First-principles data

- Ga15AgO16F16 (P2, No. 3): r2SCAN+rVV10 ρ_calc 5.56 g/cc, signed distance to the hull of all other phases (positive above) 51 meV/atom, cohesive energy 4.57 eV/atom
- t-zirconium dioxide: DFT-r2SCAN ρ_calc 6.03 g/cc, signed distance to the hull of all other phases (positive above) 27 meV/atom, cohesive energy 7.51 eV/atom [observed: density = 6.09 g/cm³ (tetragonal, ceramic, Y2O3-stabilised); ZrO2 (P21/c): cohesive energy = 7.59 eV per atom (atomization enthalpy at 298 K, from measured heats, thermochemical cycle)]